Simulation summary

monoclinic HfO2 in P21/c, Bi on Hf's site, net spin 1 μB at charge 0 and 0 μB at charge -1 by HSE06 (remark: one charge is never the lowest (negative U)) → acceptor ionization energy (0/-) 1.95 eV, E_CBM - E(0/-) 3.77 eV
bond scission in a free Al(NH2) molecule yielding Al and NH2 by ωB97M-V//ωB97X-D3(BJ) (remark: not checked against measurements) → ΔE_diss(0 K) 4.44 eV
reaction AlF3(CO)(g) + e⁻ → AlF2(CO)(g) + F⁻(g) by r²SCAN-D4//ωB97X-D3(BJ) (remark: not checked against measurements) → thermochemical reaction threshold ΔE(0 K) 3.26 eV
glassy InGaZnO4, In atom (bonded to 6 O; 3.03 Å from the defect) at interstitial H (charge -1; as a hydroxyl; nearest metals Ga at 2.6 Å, Zn at 2.6 Å, Zn at 2.7 Å, In at 3.0 Å and Ga at 3.2 Å) by r²SCAN (remark: not checked against measurements; a learned potential made the glass; it may ionize in a larger cell; metals trap two of the electrons, and in HSE06 such forms are almost never as stable as charge +1; includes a lasting rearrangement of the glass; without the cell's charged background, about 0.2 eV higher per unit of positive charge; with the core hole its sign may differ) → In 1s binding energy shift in the initial-state approximation, relative to the In mean in the pristine film -0.20 eV, initial-state In 1s core-level binding energy shift relative to the same atom in the defect-free structure -0.09 eV